{"compound": "Ge3P4", "space_group": "P-43m", "method": "r²SCANh", "electronic dielectric constant": 12.48, "lowest zone-center optical phonon frequency [cm⁻¹]": 109, "highest phonon frequency at Γ with the non-analytical term correction [cm⁻¹]": 397}
{"compound": "double perovskite strontium yttrium tantalate", "method": "r2SCAN meta-GGA", "electronic dielectric constant": 4.04, "lowest zone-center optical phonon frequency [cm⁻¹]": 87, "highest phonon frequency at Γ with the non-analytical term correction [cm⁻¹]": 800}